DFT results

## aqueous species Mo(OH)₃(H₂O)₃⁺, distorted octahedral, triplet
ωB97M-V/SMD//B3LYP-D4 with no outer waters results
lowest Wiberg bond order from Mo to hydroxide: 0.77
highest Wiberg bond order from Mo to hydroxide: 0.88
lowest Wiberg bond order from Mo to water: 0.23
highest Wiberg bond order from Mo to water: 0.35